DFT results

AuInCr4S8 (F-43m, cubic) | r2SCAN | lattice constant a 10.22 Å
MgHgSi2P4 (I-4, tetragonal), Ag_Hg, substitution level 1/5 | PBEsol | theoretical widest gap near the Fermi level 1.086 eV | theoretical gap between filled and empty levels 0.000 eV